[r2SCAN] amorphous In-Zn oxide (In:Zn = 1:5), Zn atom (bonded to 4 O; 3.78 Å from the defect) at an O vacancy (charge +2; the missing O was bonded to 4 Zn; nearest metals Zn at 1.9 Å, Zn at 1.9 Å, Zn at 2.1 Å, Zn at 2.3 Å and Zn at 3.4 Å) (remark: such values missed their lab check; a learned potential made the glass; includes a lasting rearrangement of the glass): ⁶⁷Zn C_Q = 19.9 MHz, EFG tensor asymmetry = 0.68
[LAK on r2SCAN geometries] amorphous In-Zn oxide (In:Zn = 1:1), Zn atom (bonded to 4 O; 2.16 Å from the defect) at an O vacancy (charge +2; the missing O was bonded to 1 In and 3 Zn; nearest metals In at 1.9 Å, Zn at 2.2 Å, Zn at 2.6 Å, Zn at 3.0 Å and Zn at 3.3 Å) (remark: such values missed their lab check; a learned potential made the glass; includes a lasting rearrangement of the glass): ⁶⁷Zn C_Q = -25.6 MHz
[r2SCAN with semicore states] amorphous GaZnO_x (Ga/Zn = 1/2), Zn atom (bonded to 4 O at 1.92 to 2.03 Å), defect-free, quenched sample 3 (remark: such values missed their lab check; a learned potential made the glass): ⁶⁷Zn C_Q = 20.6 MHz
[HSE06 on r2SCAN geometries] amorphous GaZnO_x (Ga/Zn = 5/1), Zn atom (bonded to 4 O; 3.74 Å from the defect) at interstitial H (charge -1; as a hydroxyl; nearest metals Ga at 2.3 Å, Ga at 2.4 Å, Ga at 2.6 Å, Zn at 2.7 Å and Ga at 3.1 Å) (remark: such values missed their lab check; a learned potential made the glass; metals trap two of the electrons): ⁶⁷Zn C_Q = 35.8 MHz
[LAK on r2SCAN geometries] amorphous phase of In-Ga-Zn-O with 1:1:2 cation stoichiometry, Zn atom (bonded to 4 O at 1.98 to 2.18 Å), defect-free, quenched sample 8 (remark: such values missed their lab check; a learned potential made the glass): ⁶⁷Zn C_Q = 18.7 MHz
[LAK on r2SCAN geometries] amorphous InZnO_x (In/Zn = 1/2), Zn atom (neighbours O at 1.88, 1.98 and 2.08 Å; H at 1.60 Å; nearest metal Zn at 2.58 Å; 1.6 Å from the defect) at interstitial H (charge -1; as H on metal; nearest metals Zn at 1.6 Å, Zn at 1.7 Å, Zn at 3.2 Å, Zn at 3.2 Å and Zn at 3.2 Å) (remark: such values missed their lab check; a learned potential made the glass; usually not the lowest form at this charge; the sign means little, as η is near 1): ⁶⁷Zn C_Q = 26.6 MHz, EFG tensor asymmetry = 0.95
[LAK on r2SCAN geometries] amorphous phase of In-Ga-Zn-O with 3:1:2 cation stoichiometry, Zn atom (bonded to 4 O; 2.37 Å from the defect) at interstitial H (charge -1; as a hydroxyl; nearest metals Zn at 2.4 Å, Zn at 2.5 Å, Ga at 2.9 Å, Ga at 3.2 Å and In at 3.3 Å) (remark: such values missed their lab check; a learned potential made the glass; it may ionize in a larger cell; metals trap two of the electrons, and in HSE06 such forms are almost never as stable as charge +1; includes a lasting rearrangement of the glass): ⁶⁷Zn C_Q = 37.9 MHz
[HSE06 on r2SCAN geometries] amorphous GaZnO_x (Ga/Zn = 2/1), Zn atom (bonded to 4 O; to 5 O without the defect; 2.11 Å from the defect) at an O vacancy (charge +2; the missing O was bonded to 2 Ga and 1 Zn; nearest metals Ga at 2.1 Å, Zn at 2.1 Å, Ga at 2.5 Å, Zn at 2.8 Å and Ga at 3.1 Å) (remark: such values missed their lab check; a learned potential made the glass; includes a lasting rearrangement of the glass; the sign means little, as η is near 1): ⁶⁷Zn C_Q = 20.2 MHz
[r2SCAN] amorphous In-Ga-Zn oxide (In:Ga:Zn = 1:2:1), Zn atom (bonded to 5 O; 3.62 Å from the defect) at an O vacancy with one H 3.5 Å away (charge -1; as H on metal; the missing O was bonded to 1 In and 2 Ga; the metals nearest to the vacant site are In at 1.5 Å, Ga at 1.7 Å, In at 2.6 Å, Ga at 2.9 Å and Ga at 3.2 Å) (remark: such values missed their lab check; a learned potential made the glass; metals trap two of the electrons, and in HSE06 such forms are almost never as stable as charge +1): ⁶⁷Zn C_Q = 11.6 MHz, EFG tensor asymmetry = 0.62
[r2SCAN] amorphous phase of In-Ga-Zn-O with 2:1:3 cation stoichiometry, Zn atom (bonded to 4 O; 2.83 Å from the defect) at an O vacancy holding two H (charge +2; as one H on metal and a hydroxyl; the missing O was bonded to 2 In and 2 Zn; nearest metals In at 2.1 Å, In at 2.2 Å, Zn at 2.6 Å, Zn at 3.1 Å and Zn at 3.2 Å) (remark: such values missed their lab check; a learned potential made the glass): ⁶⁷Zn C_Q = 15.4 MHz, EFG tensor asymmetry = 0.35
[r2SCAN] amorphous phase of In-Ga-Zn-O with 2:1:2 cation stoichiometry, Zn atom (bonded to 4 O; 3.97 Å from the defect) at an O vacancy (charge +2; the missing O was bonded to 1 In, 1 Ga and 1 Zn; nearest metals Zn at 2.7 Å, Zn at 2.7 Å, Ga at 2.8 Å, In at 3.1 Å and Ga at 3.6 Å) (remark: such values missed their lab check; a learned potential made the glass; includes a lasting rearrangement of the glass): ⁶⁷Zn C_Q = -13.6 MHz, EFG tensor asymmetry = 0.59
[LAK on r2SCAN geometries] amorphous In-Ga-Zn oxide (In:Ga:Zn = 1:3:2), Zn atom (bonded to 4 O at 1.97 to 2.04 Å), defect-free, quenched sample 6 (remark: such values missed their lab check; a learned potential made the glass): ⁶⁷Zn C_Q = 28.3 MHz
[r2SCAN] amorphous GaZnO_x (Ga/Zn = 1/1), Zn atom (neighbours O at 1.91, 2.00 and 2.05 Å; H at 1.62 Å; nearest metal Zn at 2.82 Å; 1.62 Å from the defect) at an O vacancy holding two H (charge 0; as two H on metals; the missing O was bonded to 2 Ga and 1 Zn; nearest metals Ga at 1.7 Å, Ga at 2.0 Å, Zn at 2.4 Å, Zn at 3.0 Å and Zn at 3.3 Å) (remark: such values missed their lab check; a learned potential made the glass): ⁶⁷Zn C_Q = -17.2 MHz, EFG tensor asymmetry = 0.24
[HSE06 on r2SCAN geometries] amorphous InZnO_x (In/Zn = 1/3), Zn atom (bonded to 4 O; 3.82 Å from the defect) at an O vacancy (charge +2; the missing O was bonded to 1 In and 2 Zn; nearest metals Zn at 2.2 Å, In at 2.2 Å, Zn at 2.2 Å, Zn at 2.5 Å and Zn at 2.8 Å) (remark: such values missed their lab check; a learned potential made the glass): ⁶⁷Zn C_Q = 15.7 MHz
[LAK on r2SCAN geometries] amorphous Ga-Zn oxide (Ga:Zn = 1:5), Zn atom (bonded to 4 O; 3.33 Å from the defect) at interstitial H (charge +1; as a hydroxyl; nearest metals Zn at 2.3 Å, Zn at 2.3 Å, Zn at 2.5 Å, Zn at 2.6 Å and Zn at 2.6 Å) (remark: such values missed their lab check; a learned potential made the glass): ⁶⁷Zn C_Q = 24.2 MHz
[LAK on r2SCAN geometries] amorphous phase of In-Ga-Zn-O with 2:3:1 cation stoichiometry, Zn atom (bonded to 3 O and 1 H; to 4 O without the defect; 1.66 Å from the defect) at an O vacancy holding one H (charge -1; as H on metal; the missing O was bonded to 1 In, 1 Ga and 2 Zn; nearest metals Zn at 1.8 Å, Zn at 1.9 Å, Ga at 2.1 Å, In at 2.4 Å and In at 3.4 Å) (remark: such values missed their lab check; a learned potential made the glass; metals trap two of the electrons, and in HSE06 such forms are almost never as stable as charge +1): ⁶⁷Zn C_Q = 19.3 MHz
[LAK on r2SCAN geometries] amorphous phase of In-Ga-Zn-O with 1:3:6 cation stoichiometry, Zn atom (bonded to 4 O; 3.30 Å from the defect) at an O vacancy (charge +2; the missing O was bonded to 1 Ga and 3 Zn; nearest metals Zn at 1.7 Å, Ga at 2.3 Å, Ga at 2.6 Å, Zn at 2.8 Å and Zn at 2.8 Å) (remark: such values missed their lab check; a learned potential made the glass; includes a lasting rearrangement of the glass): ⁶⁷Zn C_Q = -20.8 MHz
[r2SCAN] amorphous InZnO_x (In/Zn = 2/1), Zn atom (bonded to 4 O; 3.16 Å from the defect) at interstitial H (charge -1; as H on metal; nearest metals In at 1.9 Å, In at 2.0 Å, Zn at 2.9 Å, In at 3.1 Å and In at 3.1 Å) (remark: such values missed their lab check; a learned potential made the glass; usually not the lowest form at this charge): ⁶⁷Zn C_Q = 27.9 MHz, EFG tensor asymmetry = 0.26
[LAK on r2SCAN geometries] amorphous phase of In-Ga-Zn-O with 4:1:1 cation stoichiometry, Zn atom (neighbours O at 1.87, 1.94, 1.98 and 2.01 Å; nearest metal In at 3.05 Å; 2.19 Å from the defect) at an O vacancy (charge +2; the missing O was bonded to 2 In, 1 Ga and 1 Zn; nearest metals Zn at 2.2 Å, Ga at 2.3 Å, In at 2.5 Å, In at 2.5 Å and Ga at 3.2 Å) (remark: such values missed their lab check; a learned potential made the glass; includes a lasting rearrangement of the glass): ⁶⁷Zn C_Q = -21.1 MHz, EFG tensor asymmetry = 0.80
[LAK on r2SCAN geometries] amorphous In-Ga-Zn oxide (In:Ga:Zn = 5:1:6), Zn atom (bonded to 4 O at 1.96 to 2.00 Å), defect-free, quenched sample 6 (remark: such values missed their lab check; a learned potential made the glass): ⁶⁷Zn C_Q = 16.2 MHz
[LAK on r2SCAN geometries] amorphous phase of In-Ga-Zn-O with 1:1:4 cation stoichiometry, Zn atom (bonded to 4 O at 1.89 to 2.14 Å), defect-free, quenched sample 5 (remark: such values missed their lab check; a learned potential made the glass): ⁶⁷Zn C_Q = -29.4 MHz
[HSE06 on r2SCAN geometries] amorphous In-Zn oxide (In:Zn = 5:1), Zn atom (bonded to 5 O; to 4 O without the defect; 2.47 Å from the defect) at interstitial H (charge -1; as a hydroxyl; nearest metals In at 2.4 Å, Zn at 2.5 Å, In at 2.7 Å, In at 2.9 Å and In at 2.9 Å) (remark: such values missed their lab check; a learned potential made the glass; it may ionize in a larger cell; metals trap two of the electrons, and in HSE06 such forms are almost never as stable as charge +1): ⁶⁷Zn C_Q = -21.2 MHz
[HSE06 on r2SCAN geometries] amorphous phase of In-Ga-Zn-O with 3:2:1 cation stoichiometry, Zn atom (bonded to 4 O; 3.29 Å from the defect) at an O vacancy holding one H (charge +1; as H on metal; the missing O was bonded to 1 In, 2 Ga and 1 Zn; nearest metals Ga at 1.8 Å, In at 2.0 Å, Ga at 2.6 Å, Zn at 3.1 Å and Ga at 3.2 Å) (remark: such values missed their lab check; a learned potential made the glass): ⁶⁷Zn C_Q = 26.8 MHz
[r2SCAN] amorphous InGaZnO4 quenched at 3 K/ps, Zn atom (bonded to 4 O; 2.48 Å from the defect) at interstitial H (charge -1; as a hydroxyl; nearest metals Ga at 2.3 Å, Zn at 2.4 Å, Zn at 2.5 Å, Zn at 2.6 Å and In at 2.6 Å) (remark: such values missed their lab check; a learned potential made the glass; it may ionize in a larger cell; metals trap two of the electrons, and in HSE06 such forms are almost never as stable as charge +1): ⁶⁷Zn C_Q = -26.3 MHz, EFG tensor asymmetry = 0.29